With scalar-relativistic r2SCAN, we obtain for an isolated system of one neutral sulfur atom and one neutral nickel atom (lowest electronic state found, interaction energy divided by the bare nuclear Coulomb repulsion) (remark: not checked against measurements) an interatomic screening function at 0.2 Å separation of 0.264, an interatomic screening function at 0.25 Å separation of 0.207, an interatomic screening function at 0.3 Å separation of 0.162, an interatomic screening function at 0.35 Å separation of 0.127, an interatomic screening function at 0.4 Å separation of 0.101 and an interatomic screening function at 0.45 Å separation of 0.0810.
With scalar-relativistic r2SCAN, we obtain for an isolated system of one neutral hydrogen atom and one neutral mercury atom (lowest electronic state found, interaction energy divided by the bare nuclear Coulomb repulsion) (remark: not checked against measurements) an interatomic screening function at 0.07 Å separation of 0.523, an interatomic screening function at 0.1 Å separation of 0.425, an interatomic screening function at 0.125 Å separation of 0.363, an interatomic screening function at 0.15 Å separation of 0.310, an interatomic screening function at 0.2 Å separation of 0.230 and an interatomic screening function at 0.25 Å separation of 0.177.
Calculations on an isolated system of one neutral zirconium atom and one neutral barium atom (lowest electronic state found, interaction energy divided by the bare nuclear Coulomb repulsion) with scalar-relativistic r2SCAN (remark: not checked against measurements; r2SCAN's free Zr atom has a configuration that isn't the lowest in CCSD(T)) yield an interatomic screening function at 1.1 Å separation of 0.00630, an interatomic screening function at 1.2 Å separation of 0.00467, an interatomic screening function at 1.3 Å separation of 0.00345, an interatomic screening function at 1.4 Å separation of 0.00251, an interatomic screening function at 1.5 Å separation of 0.00180 and an interatomic screening function at 1.6 Å separation of 0.00128.
With scalar-relativistic r2SCAN, we obtain for an isolated system of one neutral nitrogen atom and one neutral sodium atom (lowest electronic state found, interaction energy divided by the bare nuclear Coulomb repulsion) (remark: not checked against measurements) an interatomic screening function at 1.3 Å separation of 0.00811, an interatomic screening function at 1.4 Å separation of 0.00579, an interatomic screening function at 1.5 Å separation of 0.00342, an interatomic screening function at 1.6 Å separation of 0.00168, an interatomic screening function at 1.8 Å separation of -0.000366 and an interatomic screening function at 2 Å separation of -0.00158.
With scalar-relativistic r2SCAN, we obtain for an isolated pair of neutral S and Pb atoms (lowest electronic state found, the interaction energy over the bare nuclei's repulsion) (remark: not checked against measurements) an interatomic screening function at 0.7 Å separation of 0.0239, an interatomic screening function at 0.8 Å separation of 0.0166 and an interatomic screening function at 0.9 Å separation of 0.0116.
With scalar-relativistic r2SCAN, we obtain for an isolated system of one neutral nitrogen atom and one neutral germanium atom (lowest electronic state found, interaction energy divided by the bare nuclear Coulomb repulsion) (remark: not checked against measurements) an interatomic screening function at 0.4 Å separation of 0.110, an interatomic screening function at 0.45 Å separation of 0.0874, an interatomic screening function at 0.5 Å separation of 0.0700, an interatomic screening function at 0.6 Å separation of 0.0466, an interatomic screening function at 0.7 Å separation of 0.0321 and an interatomic screening function at 0.8 Å separation of 0.0224.
Calculations on an isolated system of one neutral vanadium atom and one neutral barium atom (lowest electronic state found, interaction energy divided by the bare nuclear Coulomb repulsion) with scalar-relativistic r2SCAN (remark: not checked against measurements; r2SCAN's free V atom has a configuration that isn't the lowest in CCSD(T)) yield an interatomic screening function at 1 Å separation of 0.00894, an interatomic screening function at 1.1 Å separation of 0.00637, an interatomic screening function at 1.2 Å separation of 0.00462, an interatomic screening function at 1.3 Å separation of 0.00331, an interatomic screening function at 1.4 Å separation of 0.00234 and an interatomic screening function at 1.5 Å separation of 0.00164.
With scalar-relativistic r2SCAN, we obtain for an isolated system of one neutral argon atom and one neutral lutetium atom (lowest electronic state found, interaction energy divided by the bare nuclear Coulomb repulsion) (remark: not checked against measurements) an interatomic screening function at 3.5 Å separation of 8.19e-06.
Calculations on an isolated system of one neutral sodium atom and one neutral lanthanum atom (lowest electronic state found, interaction energy divided by the bare nuclear Coulomb repulsion) with scalar-relativistic r2SCAN (remark: not checked against measurements) yield an interatomic screening function at 0.5 Å separation of 0.0633, an interatomic screening function at 0.6 Å separation of 0.0447, an interatomic screening function at 0.7 Å separation of 0.0316 and an interatomic screening function at 0.8 Å separation of 0.0221.
Calculations on an isolated system of one neutral phosphorus atom and one neutral zirconium atom (lowest electronic state found, interaction energy divided by the bare nuclear Coulomb repulsion) with scalar-relativistic r2SCAN (remark: not checked against measurements) yield an interatomic screening function at 0.2 Å separation of 0.254, an interatomic screening function at 0.25 Å separation of 0.195, an interatomic screening function at 0.3 Å separation of 0.153, an interatomic screening function at 0.35 Å separation of 0.123, an interatomic screening function at 0.4 Å separation of 0.101 and an interatomic screening function at 0.45 Å separation of 0.0832.
With scalar-relativistic r2SCAN, we obtain for an isolated system of one neutral vanadium atom and one neutral strontium atom (lowest electronic state found, interaction energy divided by the bare nuclear Coulomb repulsion) (remark: not checked against measurements) an interatomic screening function at 0.6 Å separation of 0.0408, an interatomic screening function at 0.7 Å separation of 0.0286 and an interatomic screening function at 0.8 Å separation of 0.0200.
Calculations on an isolated pair of neutral C and S atoms (lowest electronic state found, the interaction energy over the bare nuclei's repulsion) with scalar-relativistic r2SCAN (remark: not checked against measurements) yield an interatomic screening function at 0.07 Å separation of 0.625, an interatomic screening function at 0.1 Å separation of 0.529, an interatomic screening function at 0.125 Å separation of 0.465, an interatomic screening function at 0.2 Å separation of 0.335, an interatomic screening function at 0.25 Å separation of 0.273 and an interatomic screening function at 0.3 Å separation of 0.221.
Calculations on an isolated system of one neutral lithium atom and one neutral hafnium atom (lowest electronic state found, interaction energy divided by the bare nuclear Coulomb repulsion) with scalar-relativistic r2SCAN (remark: not checked against measurements; lacks spin-orbit coupling, which matters here) yield an interatomic screening function at 1.3 Å separation of 0.00377, an interatomic screening function at 1.4 Å separation of 0.00278, an interatomic screening function at 1.5 Å separation of 0.00209, an interatomic screening function at 1.6 Å separation of 0.00159, an interatomic screening function at 1.8 Å separation of 0.000858 and an interatomic screening function at 2 Å separation of 0.000308.
With scalar-relativistic r2SCAN, we obtain for an isolated pair of neutral N and Sb atoms (lowest electronic state found, the interaction energy over the bare nuclei's repulsion) (remark: not checked against measurements) an interatomic screening function at 1 Å separation of 0.0123, an interatomic screening function at 1.1 Å separation of 0.00825, an interatomic screening function at 1.2 Å separation of 0.00510, an interatomic screening function at 1.3 Å separation of 0.00279, an interatomic screening function at 1.4 Å separation of 0.00117 and an interatomic screening function at 1.5 Å separation of 9.01e-05.
Calculations on an isolated system of one neutral lithium atom and one neutral niobium atom (lowest electronic state found, interaction energy divided by the bare nuclear Coulomb repulsion) with scalar-relativistic r2SCAN (remark: not checked against measurements) yield an interatomic screening function at 0.35 Å separation of 0.154, an interatomic screening function at 0.4 Å separation of 0.126, an interatomic screening function at 0.45 Å separation of 0.103, an interatomic screening function at 0.5 Å separation of 0.0851, an interatomic screening function at 0.6 Å separation of 0.0590 and an interatomic screening function at 0.7 Å separation of 0.0422.
With scalar-relativistic r2SCAN, we obtain for an isolated pair of neutral Si and V atoms (lowest electronic state found, the interaction energy over the bare nuclei's repulsion) (remark: not checked against measurements) an interatomic screening function at 0.45 Å separation of 0.0911, an interatomic screening function at 0.5 Å separation of 0.0752, an interatomic screening function at 0.6 Å separation of 0.0537 and an interatomic screening function at 0.7 Å separation of 0.0402.
With scalar-relativistic r2SCAN, we obtain for an isolated system of one neutral nickel atom and one neutral tantalum atom (lowest electronic state found, interaction energy divided by the bare nuclear Coulomb repulsion) (remark: not checked against measurements) an interatomic screening function at 0.35 Å separation of 0.0869, an interatomic screening function at 0.4 Å separation of 0.0668, an interatomic screening function at 0.45 Å separation of 0.0523, an interatomic screening function at 0.5 Å separation of 0.0415, an interatomic screening function at 0.6 Å separation of 0.0266 and an interatomic screening function at 0.7 Å separation of 0.0168.
Calculations on an isolated system of one neutral beryllium atom and one neutral lanthanum atom (lowest electronic state found, interaction energy divided by the bare nuclear Coulomb repulsion) with scalar-relativistic r2SCAN (remark: not checked against measurements; r2SCAN's free La atom has a configuration that isn't the lowest in CCSD(T)) yield an interatomic screening function at 2.2 Å separation of -0.000349 and an interatomic screening function at 2.4 Å separation of -0.000674.
Calculations on an isolated system of one neutral silicon atom and one neutral cesium atom (lowest electronic state found, interaction energy divided by the bare nuclear Coulomb repulsion) with scalar-relativistic r2SCAN (remark: not checked against measurements) yield an interatomic screening function at 1.2 Å separation of 0.00814, an interatomic screening function at 1.3 Å separation of 0.00618, an interatomic screening function at 1.4 Å separation of 0.00462, an interatomic screening function at 1.5 Å separation of 0.00340, an interatomic screening function at 1.6 Å separation of 0.00247 and an interatomic screening function at 1.8 Å separation of 0.00125.
With scalar-relativistic r2SCAN, we obtain for an isolated pair of neutral Ti and Ba atoms (lowest electronic state found, the interaction energy over the bare nuclei's repulsion) (remark: not checked against measurements) an interatomic screening function at 0.7 Å separation of 0.0250, an interatomic screening function at 0.8 Å separation of 0.0181 and an interatomic screening function at 0.9 Å separation of 0.0134.
With scalar-relativistic r2SCAN, we obtain for an isolated pair of neutral Sc and W atoms (lowest electronic state found, the interaction energy over the bare nuclei's repulsion) (remark: not checked against measurements) an interatomic screening function at 0.3 Å separation of 0.118, an interatomic screening function at 0.35 Å separation of 0.0916, an interatomic screening function at 0.4 Å separation of 0.0717, an interatomic screening function at 0.45 Å separation of 0.0563, an interatomic screening function at 0.5 Å separation of 0.0448 and an interatomic screening function at 0.6 Å separation of 0.0295.
Calculations on an isolated pair of neutral Ar and W atoms (lowest electronic state found, the interaction energy over the bare nuclei's repulsion) with scalar-relativistic r2SCAN (remark: not checked against measurements; lacks spin-orbit coupling, which matters here) yield an interatomic screening function at 1.6 Å separation of 0.00106, an interatomic screening function at 1.8 Å separation of 0.000549, an interatomic screening function at 2 Å separation of 0.000308, an interatomic screening function at 2.2 Å separation of 0.000174, an interatomic screening function at 2.4 Å separation of 9.52e-05 and an interatomic screening function at 2.6 Å separation of 5.27e-05.
Calculations on an isolated system of one neutral nickel atom and one neutral mercury atom (lowest electronic state found, interaction energy divided by the bare nuclear Coulomb repulsion) with scalar-relativistic r2SCAN (remark: not checked against measurements) yield an interatomic screening function at 0.8 Å separation of 0.0115, an interatomic screening function at 0.9 Å separation of 0.00792, an interatomic screening function at 1 Å separation of 0.00553, an interatomic screening function at 1.1 Å separation of 0.00389, an interatomic screening function at 1.2 Å separation of 0.00273 and an interatomic screening function at 1.3 Å separation of 0.00189.
Calculations on an isolated system of one neutral helium atom and one neutral nitrogen atom (lowest electronic state found, interaction energy divided by the bare nuclear Coulomb repulsion) with scalar-relativistic r2SCAN (remark: not checked against measurements) yield an interatomic screening function at 0.6 Å separation of 0.0644, an interatomic screening function at 0.7 Å separation of 0.0425, an interatomic screening function at 0.8 Å separation of 0.0306, an interatomic screening function at 0.9 Å separation of 0.0247, an interatomic screening function at 1 Å separation of 0.0221 and an interatomic screening function at 1.1 Å separation of 0.0213.
With scalar-relativistic r2SCAN, we obtain for an isolated pair of neutral Ar and Ni atoms (lowest electronic state found, the interaction energy over the bare nuclei's repulsion) (remark: not checked against measurements) an interatomic screening function at 0.5 Å separation of 0.0667, an interatomic screening function at 0.6 Å separation of 0.0436, an interatomic screening function at 0.7 Å separation of 0.0277, an interatomic screening function at 0.8 Å separation of 0.0182, an interatomic screening function at 0.9 Å separation of 0.0124 and an interatomic screening function at 1 Å separation of 0.00865.
Calculations on an isolated system of one neutral phosphorus atom and one neutral titanium atom (lowest electronic state found, interaction energy divided by the bare nuclear Coulomb repulsion) with scalar-relativistic r2SCAN (remark: not checked against measurements) yield an interatomic screening function at 0.45 Å separation of 0.0930, an interatomic screening function at 0.5 Å separation of 0.0773, an interatomic screening function at 0.6 Å separation of 0.0557 and an interatomic screening function at 0.7 Å separation of 0.0419.
Calculations on an isolated pair of neutral Te and Ba atoms (lowest electronic state found, the interaction energy over the bare nuclei's repulsion) with scalar-relativistic r2SCAN (remark: not checked against measurements) yield an interatomic screening function at 0.35 Å separation of 0.0860, an interatomic screening function at 0.4 Å separation of 0.0685, an interatomic screening function at 0.45 Å separation of 0.0552, an interatomic screening function at 0.5 Å separation of 0.0450, an interatomic screening function at 0.6 Å separation of 0.0298 and an interatomic screening function at 0.7 Å separation of 0.0209.
With scalar-relativistic r2SCAN, we obtain for an isolated system of one neutral palladium atom and one neutral osmium atom (lowest electronic state found, interaction energy divided by the bare nuclear Coulomb repulsion) (remark: not checked against measurements; lacks spin-orbit coupling, which matters here) an interatomic screening function at 1.8 Å separation of 7.99e-05, an interatomic screening function at 2 Å separation of -5.84e-05 and an interatomic screening function at 2.2 Å separation of -0.000116.
Calculations on an isolated system of one neutral iron atom and one neutral nickel atom (lowest electronic state found, interaction energy divided by the bare nuclear Coulomb repulsion) with scalar-relativistic r2SCAN (remark: not checked against measurements) yield an interatomic screening function at 0.25 Å separation of 0.186, an interatomic screening function at 0.3 Å separation of 0.144, an interatomic screening function at 0.35 Å separation of 0.115, an interatomic screening function at 0.4 Å separation of 0.0925, an interatomic screening function at 0.45 Å separation of 0.0713 and an interatomic screening function at 0.5 Å separation of 0.0551.
With scalar-relativistic r2SCAN, we obtain for an isolated system of one neutral copper atom and one neutral germanium atom (lowest electronic state found, interaction energy divided by the bare nuclear Coulomb repulsion) (remark: not checked against measurements) an interatomic screening function at 1.2 Å separation of 0.00309, an interatomic screening function at 1.3 Å separation of 0.00201, an interatomic screening function at 1.4 Å separation of 0.00126, an interatomic screening function at 1.5 Å separation of 0.000739, an interatomic screening function at 1.6 Å separation of 0.000357 and an interatomic screening function at 1.8 Å separation of -0.000103.
Calculations on an isolated system of one neutral argon atom and one neutral molybdenum atom (lowest electronic state found, interaction energy divided by the bare nuclear Coulomb repulsion) with scalar-relativistic r2SCAN (remark: not checked against measurements) yield an interatomic screening function at 3.25 Å separation of 1.42e-05 and an interatomic screening function at 3.5 Å separation of 4.19e-06.
Calculations on an isolated system of one neutral hydrogen atom and one neutral cesium atom (lowest electronic state found, interaction energy divided by the bare nuclear Coulomb repulsion) with scalar-relativistic r2SCAN (remark: not checked against measurements) yield an interatomic screening function at 0.6 Å separation of 0.0692, an interatomic screening function at 0.7 Å separation of 0.0515, an interatomic screening function at 0.8 Å separation of 0.0382, an interatomic screening function at 0.9 Å separation of 0.0283, an interatomic screening function at 1 Å separation of 0.0211 and an interatomic screening function at 1.1 Å separation of 0.0159.